| Crystal | Symmetry | Case | Method | Remark | Voronoi spin population of the atom [electrons] |
|---|---|---|---|---|---|
| diamond cubic Si | Fd-3m | Sb on Si's site next to Te on Si's site, charge 0, spin 1/2, about C3v symmetry, nucleus: Si with 4 Si at 2.35 to 2.36 Å, 5.72 Å from the atom with the most spin, mean of 6 alike | DD-PBE0 on HSE06 geometries | the cell is far too small for this state | 0.006 |
| ferroelectric orthorhombic HfO2 | - | titanium-for-hafnium substitution neighboring a silicon-for-hafnium substitution (Ti_Hf–Si_Hf), charge +1, spin 1/2, about C1 symmetry, nucleus: Hf with 7 O at 2.08 to 2.25 Å, 3.64 Å from the atom with the most spin | DD-PBE0 on HSE06 geometries | a lower, rearranged state exists; the electron may be partly the host's own | -0.001 |
| GaP | - | antisite gallium on the phosphorus sublattice (Ga_P), charge -1, spin 1/2, about Cs symmetry, nucleus: P with 4 Ga at 2.36 to 2.37 Å, 3.9 Å from the atom with the most spin, mean of 2 alike | PBEsol on HSE06 geometries | - | 0.053 |
| 3C-SiC | - | manganese-for-silicon substitution (Mn_Si), 3C polytype, charge +1, spin 1, about Td symmetry, nucleus: Si with 4 C at 1.88 to 1.89 Å, 5.35 Å from the atom with the most spin, mean of 12 alike | DD-PBE0 on HSE06 geometries | may be spin-contaminated | 0.000 |